{"formula": "Si(100)-(2×1) passivated with one F per dimer atom (two per dimer)", "case": "etch step (*Si)2(*SiF)Si• + COF2(g) → (*Si)2(*SiF)SiF + COF(g) (the dangling bond taking F from COF2), 1.18 nm² cell", "xc": "r2SCAN+rVV10", "zero-point correction to the activation barrier from the adsorbed state [eV]": -0.08, "ZPE correction to the transition-state energy (vs. separated reactants) [eV]": -0.05, "zero-point energy change upon adsorption prior to reaction [eV]": 0.03, "reaction ZPE change, ΔZPE_rxn (separated products minus separated reactants) [eV]": -0.08}
{"formula": "amorphous SiO₂ surface with an OH density of 4.1 nm⁻²", "case": "reaction O-H* + SiH4 → O-SiH3* + H2 (first ligand exchange), 1.45 nm² cell", "xc": "r2SCAN+rVV10", "remark": "one patch of a glass that a learned potential made", "zero-point energy correction to the activation energy from the adsorbed state [eV]": -0.13, "ZPE correction to the transition state energy, referenced to the separated reactants [eV]": -0.08, "ZPE shift of the initial-state adsorption energy (before reaction) [eV]": 0.04, "difference in zero-point energy between the separated products and the separated reactants (products minus reactants) [eV]": -0.16}
{"formula": "ZrF₄ (β polymorph), (100) surface", "case": "ligand transfer F* + Hacac → acac* + HF, which hands acac to a top Zr atom (originally bonded to 6 F), 1.54 nm² cell", "xc": "r2SCAN+rVV10", "zero-point correction to the activation barrier from the adsorbed state [eV]": -0.12, "ZPE correction to the transition-state energy (vs. separated reactants) [eV]": -0.08, "zero-point energy change upon adsorption prior to reaction [eV]": 0.04, "reaction ZPE change, ΔZPE_rxn (separated products minus separated reactants) [eV]": -0.09}
{"formula": "Ge(100)(2×1) with two H atoms per dimer (one on each Ge)", "case": "etch step (*Ge)2(*GeH)GeH + MeOH(g) → (*Ge)2(*GeH)Ge(OCH3) + H2(g) (MeOH replacing H), 1.28 nm² cell", "xc": "r2SCAN+rVV10", "ZPE correction to the activation energy from the adsorbed state [eV]": -0.12, "zero-point energy correction to the TS energy with respect to the isolated reactants [eV]": -0.11, "zero-point energy term in the adsorption energy of the pre-reaction complex [eV]": 0.01, "zero-point correction ΔE_ZPE to the energy of reaction from isolated reactants to isolated products [eV]": -0.19}
{"formula": "F-terminated Si₀.₅Ge₀.₅(100)-(2×1) surface with one F per dimer atom", "case": "etch step F(g) → F (on the site's own Ge), with none of the surface's bonds parted (the first reaction of F• near the Ge-Ge back bond of (*Ge)2GeF2; once the site has reacted with 1 F2), 1.22 nm² cell", "xc": "r2SCAN+rVV10", "remark": "its electronic state is in doubt; one random arrangement of the alloy; the etchant has already bound at the start; the saddle may be that of another motion", "vibrational zero-point correction to ΔE‡, relative to the first structure on the path [eV]": -0.03, "ZPE correction to the transition-state energy (vs. separated reactants) [eV]": 0.03}
{"formula": "hydroxylated monoclinic HfO₂(1̄11) with 2.3 terminal and 2.3 bridging OH/nm²", "case": "reaction O-Hf(C5H5)(NMe2)2* + O3 → O-Hf(C5H5)(NMe2)(NMeCH2-OOOH)* (oxidant's insertion; following O-H* + HfCp(NMe2)3 → O-Hf(C5H5)(NMe2)2* + HNMe2; the grafted Hf is bonded to two O of the surface), 1.31 nm² cell", "xc": "r2SCAN+rVV10", "remark": "an electron probably moves on adsorption; the surface has already gained unpaired spins", "zero-point energy correction to the activation energy from the adsorbed state [eV]": -0.13, "ZPE shift of the initial-state adsorption energy (before reaction) [eV]": 0.02}
{"formula": "α-AlF3(01-12) with one added AlF3 unit", "case": "ligand transfer F* + SiCl4 → Cl* + SiFCl3, which hands Cl to the added Al atom (originally bonded to 5 F; already with 2 Cl in place of as many F), 1.92 nm² cell", "xc": "r2SCAN+rVV10", "zero-point correction to the activation barrier from the adsorbed state [eV]": -0.01, "ZPE correction to the transition-state energy (vs. separated reactants) [eV]": 0.02, "zero-point energy change upon adsorption prior to reaction [eV]": 0.03}
{"formula": "beta-Si₃N₄ (0001) surface bearing 6.0 NH₂ and 6.0 NH per nm²", "case": "etch step (*N)2(*NH)SiF + H2(g) → (*N)2SiHF···*NH2 (H2 adding across the Si-N back bond (to *NH)), 1.50 nm² cell", "xc": "r2SCAN+rVV10", "zero-point correction to the activation barrier from the adsorbed state [eV]": 0.04, "ZPE correction to the transition-state energy (vs. separated reactants) [eV]": 0.10, "zero-point energy change upon adsorption prior to reaction [eV]": 0.06, "ZPE(product) − ZPE(separated reactants) [eV]": 0.27}
{"formula": "(110) facet of CuCl", "case": "ligand transfer Cl* + Hacac → acac* + HCl, which hands acac to a top Cu atom (originally bonded to 3 Cl), 1.60 nm² cell", "xc": "r2SCAN+rVV10", "remark": "the whole slab distorted, so it may not be the real surface", "zero-point correction to the activation barrier from the adsorbed state [eV]": -0.16, "ZPE correction to the transition-state energy (vs. separated reactants) [eV]": -0.14, "zero-point energy change upon adsorption prior to reaction [eV]": 0.03}
{"formula": "4H-SiC (112̄0) surface with the remaining sites H-covered", "case": "reaction SiH4(g) → SiH3* + H* (dissociative adsorption; SiH3 goes to the C atom and H to the Si atom) at two bonded surface atoms (bare Si and bare C), 1.07 nm² cell", "xc": "r2SCAN+rVV10", "zero-point energy correction to the activation energy from the adsorbed state [eV]": 0.01, "ZPE correction to the transition state energy, referenced to the separated reactants [eV]": 0.08, "ZPE shift of the initial-state adsorption energy (before reaction) [eV]": 0.06, "ZPE contribution to the overall reaction energy, from the separated reactants to the product [eV]": 0.15}
{"formula": "hydroxylated α-Al2O3(0001), with 15.3 bridging OH per nm²", "case": "reaction O-AlMe(OiPr)* → O-AlHMe* + Me2C=O (β-hydride elimination; following O-H* + AlMe2(OiPr) → O-AlMe(OiPr)* + CH4; the grafted Al is bonded to one O and one OH of the surface), 1.37 nm² cell", "xc": "r2SCAN+rVV10", "zero-point correction to the activation barrier [eV]": -0.18, "zero-point correction to ΔE_rxn, to the separated products [eV]": -0.14}
{"formula": "clean GaN(11-20)", "case": "reaction Zn (adatom) + Ga (top layer) → Zn (top layer) + Ga (adatom) (an adatom's exchange into the top layer), 1.14 nm² cell", "xc": "r2SCAN+rVV10", "zero-point correction to the activation barrier [eV]": -0.04, "zero-point energy correction to the reaction energy [eV]": -0.01}
{"formula": "Ir(111) clean surface", "case": "reaction MoO2Cl* → MoO2* + Cl* (further dissociation; following MoO2Cl2 → MoO2Cl* + Cl*; the grafted Mo is bonded to three Ir of the surface), 1.02 nm² cell", "xc": "r2SCAN+rVV10", "zero-point correction to the activation barrier [eV]": -0.02, "zero-point energy correction to the reaction energy [eV]": -0.01}
{"formula": "otherwise adsorbate-free InP(001) in the 2×4 mixed-dimer structure", "case": "reaction H* + H* → H2(g) (recombinative desorption) at the two atoms of one dimer (In-H and P-H), 2.77 nm² cell", "xc": "r2SCAN+rVV10", "zero-point correction to the activation barrier [eV]": -0.09, "zero-point correction to ΔE_rxn, to the separated products [eV]": -0.10}
{"formula": "hydroxylated bixbyite In₂O₃(111) with 3.4 bridging OH/nm²", "case": "reaction O-H* + HfCl4 → O-HfCl3* + HCl (first ligand exchange), 1.78 nm² cell", "xc": "r2SCAN+rVV10", "remark": "the saddle may be that of another motion", "zero-point energy correction to the activation energy from the adsorbed state [eV]": -0.11, "ZPE correction to the transition state energy, referenced to the separated reactants [eV]": -0.07}
{"formula": "clean (101̄0) face of GaN in which one aluminum atom occupies the nearest like surface site sharing no bond with the reaction site", "case": "reaction NH3(g) → NH2* + H* (dissociative adsorption; NH2 goes to the Ga atom and H to the N atom) at two bonded surface atoms (bare Ga and bare N), 1.32 nm² cell", "xc": "r2SCAN+rVV10", "remark": "the adsorbed state is at another site", "zero-point energy correction to the activation energy from the adsorbed state [eV]": -0.15, "ZPE shift of the initial-state adsorption energy (before reaction) [eV]": 0.12}